DFT results

[r2SCAN+U shifted to the HSE06 gap] Mo2 O4 Zn1 (Fd-3m): long-wavelength refractive index = 2.25, optical dielectric constant = 5.06, refractive index at 589 nm = 2.34, photon energy hν at the 1 per micron onset of direct absorption = 3.09 eV, calculated energy difference ΔE (absorption onset minus band gap) = 0.65 eV, photon energy hν at the 10 per micron onset of direct absorption = 3.76 eV
[r2SCAN shifted to the HSE06 gap] Ba2 O6 Ta1 Y1 (C2/m): long-wavelength refractive index = 2.01, optical dielectric constant = 4.03, refractive index at 589 nm = 2.05, static electronic birefringence = 0.006, birefringence at a wavelength of 589 nm = 0.007, Abbe's number = 37
[r2SCAN shifted to the HSE06 gap] Am1 Cl1 F2 (Cmcm): long-wavelength refractive index = 1.75, optical dielectric constant = 3.07, refractive index at 589 nm = 1.78, static electronic birefringence = 0.098, birefringence at a wavelength of 589 nm = 0.101, Abbe's number = 36
[r2SCAN+rVV10 shifted to the HSE06 gap] Cl1 Hg1 O4 Re1 (C2/m): long-wavelength refractive index = 1.96, optical dielectric constant = 3.86, refractive index at 589 nm = 2.02, static electronic birefringence = 0.140, birefringence at a wavelength of 589 nm = 0.155, Abbe's number = 26